DFT results

Q: What does r2SCAN+rVV10 give for the potassium yttrium neptunium selenide K₄YNp₃Se₈ (space group R3̄m)?
A: The Np atomic magnetic moment μ(Np) is 3.75 μ_B.